crystal & symmetry & method & calculated energy band gap [eV] \\
\hline
LiCuPuS3 & P21/m & hybrid DFT (HSE06) & 0.13 \\